Simulation summary

Formula & Space group & System & Theory & Remark & Result \\
\hline
KLiYF5 & P21/c & Ba on K's site & DFT-HSE06 & - & E(+1/0) - E$_{VBM}$ 8.83 eV; E$_{CBM}$ - E(+1/0) 0.74 eV; E(0/-1) - E$_{VBM}$ 9.26 eV; E$_{CBM}$ - E(0/-1) 0.30 eV \\
Li5AlO4 & Pbca & Fe on Li's site, site 8c at 0.17 0.62 0.61 & r2SCAN with HSE06 band edges & - & number of unpaired electrons (q = +2) 5; number of unpaired electrons (q = +1) 4; number of unpaired electrons (q = 0) 3; number of unpaired electrons (q = -1) 2 \\
Ca$_{3}$As$_{4}$(101) slab & Fdd2 & As termination above As and Ca, from the bulk band edges & DFT-HSE06 & - & electron affinity (EA) 3.42 eV \\
2H-aluminum nitride & - & Zn$_{Al}$ center & DD-RSH-CAM & further charges may be stable & E$_{ZPL}$ (electron capture, initial charge 0) 4.91 eV; Franck-Condon shift d$_{FC}$ for capture of an electron by a center of charge 0 0.89 eV; average phonon energy for electron capture in charge state 0 70 meV; Huang–Rhys factor S (lower bound, electron capture, q = 0) 12.6; classical barrier for electron capture by multiphonon emission at a center of charge 0 4.55 eV; E$_{em}$ (radiative e⁻ capture, initial charge 0) 4.02 eV \\
Zn$_{4}$V$_{2}$O$_{9}$ & P2$_{1}$ & Mo$_{V}$ center, 2a position with (x, y, z) = (0.04, 0.7, 0.56) & r2SCAN with HSE06 band edges & further charges may be stable & number of unpaired electrons (q = +1) 0.00; number of unpaired electrons (q = 0) 1 \\
Sr$_{2}$GaGeN & P2$_{1}$/m & Cr$_{Ga}$ center, in the growth regime where the defect forms most readily & r2SCAN with HSE06 band edges & - & formation energy at the VBM for charge state +2 2.89 eV; formation energy at the VBM for charge state +1 1.96 eV; formation energy at the VBM for charge state 0 1.95 eV; formation energy at the VBM for charge state -1 2.50 eV \\
SrCaMgSbAs & Cmc2$_{1}$ & V$_{Mg}$ center & r2SCAN+rVV10 with HSE06 band edges & - & E(+4/+3) - E$_{VBM}$ 0.00 eV; E$_{CBM}$ - E(+4/+3) 1.56 eV; E(-1/-2) - E$_{VBM}$ 0.21 eV; E$_{CBM}$ - E(-1/-2) 1.35 eV \\
L12 Mn3Ir & Pm-3m & (110) surface, ending in half a plane of MnIr over 2 Mn & DFT-r2SCAN & - & isotropic surface stress f (tensile positive) 1.4 N/m \\
wurtzite boron nitride(10$\bar{1}$0) slab & - & BN termination above BN, from the bulk band edges & DFT-r2SCAN & - & ionisation energy 6.55 eV \\
sillenite-type Bi$_{12}$TiO$_{20}$(310) slab & - & Bi (out of Bi$_{2}$O$_{3}$) termination above half a layer of O, 3 O, half a layer of O, O, BiO$_{3}$ (out of Bi$_{2}$O$_{3}$) and Bi$_{2}$O, from the bulk band edges & DFT-r2SCAN & - & ionisation energy 5.31 eV \\
CuMg$_{2}$AlSe$_{4}$ & I$\bar{4}$2m & Al$_{Mg}$ center, in the growth regime where the defect forms most readily & r2SCAN with HSE06 band edges & further charges may be stable & formation energy with the Fermi level at midgap 0.38 eV \\
zinc aluminum selenide & Fd$\bar{3}$m & - & DFT-r2SCAN & - & ΔE$_{f}$ -0.95 eV per atom \\
Mg$_{3}$Nb$_{6}$O$_{11}$(01$\bar{1}$1) slab & P$\bar{3}$m1 & half a layer of Mg termination above Nb$_{4}$O$_{5}$, from the bulk band edges & DFT-r2SCAN & - & electron affinity (EA) 3.14 eV \\
ZrTiBi & I4/mmm & (110) surface, ending in half a plane of Ti over ZrBi & DFT-r2SCAN & - & WF 3.24 eV \\
Zr(PO$_{4}$)F & C2/c & Pm$_{Zr}$ center & r2SCAN with HSE06 band edges & further charges may be stable & E$_{ZPL}$ (electron capture, initial charge 0) 4.34 eV; Franck-Condon shift d$_{FC}$ for capture of an electron by a center of charge 0 1.47 eV; average phonon energy for electron capture in charge state 0 80 meV; Huang–Rhys factor S (lower bound, electron capture, q = 0) 18.5; classical barrier for electron capture by multiphonon emission at a center of charge 0 1.39 eV; E$_{em}$ (radiative e⁻ capture, initial charge 0) 2.87 eV \\
La$_{3.75}$Zr$_{1.25}$Si$_{4}$ & P4$_{1}$2$_{1}$2 & random alloy & DFT-r2SCAN & - & volume 25.7 Å3/atom \\
TbVB$_{4}$(100) slab & Pbam & B (out of TbVB$_{2}$) termination above B, TbVB (out of TbVB$_{2}$) and B & DFT-r2SCAN & - & isotropic surface stress f (tensile positive) 0.4 N/m \\
Ag2W2O7 & P-1 & Nb on W's site, site 2i at 0.23 0.79 0.05 & r2SCAN with HSE06 band edges & further charges may be stable & E(0/-1) - E$_{VBM}$ 0.58 eV; E$_{CBM}$ - E(0/-1) 2.28 eV \\
zinc dicyanamide(001) slab & Pnma & N (out of C$_{2}$N) termination above 2 C (out of C$_{2}$N) and N, from the bulk band edges & DFT-HSE06 & - & electron affinity (EA) 1.67 eV \\
Mg$_{0.25}$Zn$_{0.75}$TiO$_{3}$ & R$\bar{3}$ & random alloy & DFT-r2SCAN & - & ΔE$_{f}$ -2.80 eV per atom \\
ScRuSn(001) slab & I4/mmm & ScSn termination above 2 Ru & DFT-r2SCAN & - & Δz of surface Sc (positive away from the slab center) -0.07 Å; Δz of surface Sn (positive away from the slab center) 0.05 Å \\
stannite CuZn2GaSe4 & I-42m & Mg on Cu's site, in the growth that favours it most & r2SCAN with HSE06 band edges & - & formation energy at the VBM for charge state +1 -0.59 eV; formation energy at the VBM for charge state 0 1.19 eV; formation energy at the VBM for charge state -1 3.74 eV \\
cubic BaCl2 & Fm-3m & (331) surface, ending in Cl over Ba & r2SCAN+rVV10 & - & surface energy 0.36 J/m2 \\
BaSb$_{2}$Se$_{4}$ & P2$_{1}$/c & Sb$_{i}$ center & r2SCAN+rVV10 with HSE06 band edges & further charges may be stable & zero-phonon line (ZPL) for hole capture at q = +2 0.83 eV; structural relaxation energy after a defect of charge +2 captures a hole 0.56 eV; mean phonon energy of the q → q + 1 hole-capture transition with q = +2 11 meV; lower bound on the HR factor for hole capture at charge +2 49.6; classical hole capture barrier (q = +2) 0.03 eV \\
hafnium disulphide & P6$_{3}$/mmc & V$_{Hf}$ center & r2SCAN+rVV10 with HSE06 band edges & - & E(+2/0) - E$_{VBM}$ 0.30 eV; E$_{CBM}$ - E(+2/0) 1.58 eV; E(0/-2) - E$_{VBM}$ 1.27 eV; E$_{CBM}$ - E(0/-2) 0.61 eV \\
Ti$_{4}$N(110) slab & Cmmm & Ti termination above Ti and N & DFT-r2SCAN & - & Δz of surface Ti (positive away from the slab center) 0.26 Å \\
zincite (zinc(II) oxide) & - & H$_{i}$-V$_{Zn}$ & DFT-HSE06 & - & binding energy for p-type limit, E$_{F}$ = E$_{v}$ (energy released on pairing) 1.42 eV; binding energy for E$_{F}$ = E$_{v}$ + E$_{g}$/2 (energy released on pairing) 2.71 eV; binding energy for n-type limit, E$_{F}$ = E$_{c}$ (energy released on pairing) 2.71 eV; binding energy for neutral pair from neutral constituents (energy released on pairing) 4.06 eV \\
BiAsTe$_{3}$ & R$\bar{3}$m & random alloy & r2SCAN+rVV10 & - & average bismuth–tellurium nearest-neighbour (NN) separation 3.14 Å; average arsenic–tellurium nearest-neighbour (NN) separation 2.99 Å \\
4H-silicon carbide & - & diffusion of interstitial arsenic, triply positive & CCSD(T) embedded in RPA+ & The region's orbitals weren't clearly set apart from the rest in both structures, so the two regions may not be alike; this method missed its lab check & migration barrier in the (0 0 1) plane 2.07 eV \\
Cs2WO4 & Pnma & (001) surface, ending in Cs over 2 O, from the bulk band edges & DFT-HSE06 & - & electron affinity (EA) 0.06 eV \\
Sr$_{7}$Hf(BO$_{3}$)$_{6}$ & R$\bar{3}$ & Be$_{B}$ center & r2SCAN with HSE06 band edges & - & number of unpaired electrons (q = +1) 0.00; number of unpaired electrons (q = 0) 1; number of unpaired electrons (q = -1) 0.00 \\
tin diiodide(201) slab & C2/m & I termination above I and Sn & r2SCAN+rVV10 & - & isotropic surface stress f (tensile positive) 0.2 N/m \\